Calculated properties

1. YFe2H5 (P4/nmm): r²SCAN crystallographic density Dx 5.03 g/cm3, decomposition energy ΔEd (compound minus competing phases) 193 meV/atom, E_coh 3.33 eV/atom, total density of states (TDOS) at EF 0.16 per eV per atom